Simulation summary

Compound; Space group; Theory; Remark; Result
Ni5SbTe2; I4/mmm, No. 139; r2SCAN+rVV10; -; "colour CIELAB (L*) 80; colour CIELAB (a*) -2; colour CIELAB (b*) 19; colour CIELAB (C*) 20"
Ba3BiO9Zr2; P-3m1, No. 164; r2SCAN; -; states at the Fermi level 0.026 per eV per atom
K5O6Po; C2/m, No. 12; r2SCAN; -; states at Fermi level with spin-orbit coupling 0.74 per eV per atom
AlCrPt6; P4/mmm, No. 123; r2SCAN; -; "mean Bader basin volume (Cr) 9.5 Å³; mean Bader basin volume (Pt) 17.3 Å³; mean Bader basin volume (Al) 5.1 Å³"
La5Ni2Sn; I4/mcm, No. 140; r2SCAN; -; "states at the Fermi level per eV per atom of its element (La 5d) 0.91; states at the Fermi level per eV per atom of its element (La 4f) 0.092; states at the Fermi level per eV per atom of its element (Ni 3d) 0.34; states at the Fermi level per eV per atom of its element (Sn 5s) 0.030; states at the Fermi level per eV per atom of its element (Sn 5p) 0.29"
Ag2InTe3; Cc, No. 9; r2SCAN+rVV10; -; resistivity times mean free path along worst axis 44.0 ×10⁻¹⁶ Ω m²
In4Se; I4/m, No. 87; r2SCAN+rVV10; -; "width of hyperbolic range 0.00 eV; mean interband ε2 from 800 to 2500 nm 47"
Ga3I4Tl; Cmmm, No. 65; r2SCAN+rVV10; -; mean electron mass 0.31 m_e
SSe; C2, No. 5; r2SCAN+rVV10; -; "elastic constant (C11) 35.6 GPa; elastic constant (C12) 2.5 GPa; elastic constant (C13) -1.2 GPa; elastic constant (C22) 18.6 GPa; elastic constant (C23) 16.3 GPa; elastic constant (C33) 26.9 GPa"
B4 OZn; -; r2SCAN; -; "mean Bader charge (Zn) 1.28 e; mean Bader charge (O) -1.28 e"
ordered Nb2Ga0.5Al0.5; P4/mcc, No. 124; r2SCAN; -; "interband ε2 (3 eV) 15; interband ε2 (5 eV) 11"
CrSO4·3H2O; Cc, No. 9; r2SCAN+U; -; mean electron mass 15.00 m_e
AgAuCu2; P4/mmm, No. 123; r2SCAN; -; "interband ε2 (3 eV) 7.7; interband ε2 (5 eV) 5.0"
Se2Sn3Te; Immm, No. 71; r2SCAN+rVV10; -; "mean Bader basin volume (Sn) 24.4 Å³; mean Bader basin volume (Te) 36.1 Å³; mean Bader basin volume (Se) 30.7 Å³"
Ce2Rb3ScSe6; C2/m, No. 12; r2SCAN+rVV10; -; largest spin moment within a sphere 1.01 μB
Pd8PtSr3; R-3m, No. 166; r2SCAN; -; "mean Bader charge (Sr) 1.38 e; mean Bader charge (Pd) -0.41 e; mean Bader charge (Pt) -0.86 e"
Al3Pt2Rh; P4/mmm, No. 123; r2SCAN; -; "reflectance (450 nm) 42 %; reflectance (550 nm) 41 %; reflectance (633 nm) 53 %; reflectance (650 nm) 55 %"
As2Li4Ra; R-3m, No. 166; r2SCAN; -; distance to the next valence band 0.00 eV
YPtP; P63/mmc; r2SCAN; -; "mean Bader basin volume (Y) 14.4 Å³; mean Bader basin volume (Pt) 23.6 Å³; mean Bader basin volume (P) 19.1 Å³"
Ga4Pd2Sc3; C2/m, No. 12; r2SCAN; -; "electrons per atom (filled shells, Sc 3d) 1.8; band centre from the Fermi level (filled shells, Sc 3d) -2.05 eV; electrons per atom (filled shells, Pd 4d) 9.2; band centre from the Fermi level (filled shells, Pd 4d) -3.68 eV; electrons per atom (filled shells, Ga 4s) 1.1; band centre from the Fermi level (filled shells, Ga 4s) -6.77 eV"
MgZrPd2Cu2Al2; P-4m2; r2SCAN; -; "plasma frequency 4.48 eV; rms Fermi velocity 5.26 ×10⁵ m/s; resistivity times mean free path 14.1 ×10⁻¹⁶ Ω m²; lowest plasma frequency 4.37 eV; highest plasma frequency 4.53 eV; resistivity times mean free path along best axis 13.9 ×10⁻¹⁶ Ω m²"
Cl7Cs3Pu2; I4/mmm, No. 139; r2SCAN+rVV10; -; states at Fermi level with spin-orbit coupling 1.12 per eV per atom
ClCu2O8Pb2RuSr2; P4/mmm, No. 123; r2SCAN+U; -; "nearest neighbours (Ru–O) 1.93 Å; nearest neighbours (Cu–O) 1.94 Å; nearest neighbours (Pb–O) 2.44 Å; nearest neighbours (Sr–O) 2.76 Å; nearest neighbours (Pb–Cl) 3.35 Å"
geigerite Mn5(HAsO4)2(AsO4)2·10H2O; -; r2SCAN+U; -; energy of formation -1.40 eV/atom
RbSb5V3; P6/mmm, No. 191; r2SCAN+rVV10; -; "resistivity times mean free path along worst axis 361 ×10⁻¹⁶ Ω m²; spin polarisation of current 8 %"
C8H2Cu2O6; R-3, No. 148; r2SCAN+rVV10; -; "electron density of states mass 8.2 m_e; effective density of conduction states at 300 K 5.9e+20 per cm³; distance to the next conduction band of its spin 0.04 eV; hole mass 2.1 m_e; hole density of states mass 2.2 m_e; effective density of valence states at 300 K 8e+19 per cm³"
TiMnCu4Al2; P4/mmm; r2SCAN; -; volume 13.2 Å³/atom
Fe2Hf3Ru; P4/mmm, No. 123; r2SCAN; metallic, and in good metals electrons carry most of the heat; "bulk over shear modulus 1.88; longitudinal sound speed 4.78 km/s; transverse sound speed 2.67 km/s; mean sound speed 2.97 km/s; Debye temperature 351 K; minimum lattice thermal conductivity 0.89 W/(m K)"
N5PuTh2; C2/c, No. 15; r2SCAN; -; "largest spin moment within a sphere 1.19 μB; best other order less best altermagnet -7.8 meV per magnetic atom"
EuH6KN3; P21/c, No. 14; r2SCAN; -; "plasma frequency 0.99 eV; rms Fermi velocity 1.62 ×10⁵ m/s; resistivity times mean free path 131 ×10⁻¹⁶ Ω m²; lowest plasma frequency 0.93 eV; highest plasma frequency 1.08 eV; resistivity times mean free path along best axis 74.9 ×10⁻¹⁶ Ω m²"
K2PmTbSe4; P2/m; r2SCAN+rVV10 shifted to the HSE06 gap; 4f levels left out; "theoretical onset above band gap 0.66 eV; onset of direct absorption at 10 per μm 3.44 eV; direct absorption at 589 nm 0.00 per μm; efficiency of an ideal solar cell 0.5 μm thick by direct absorption 2.2 %"
zeta-Cu10Sb3; -; r2SCAN; -; resistivity times mean free path along worst axis 33.3 ×10⁻¹⁶ Ω m²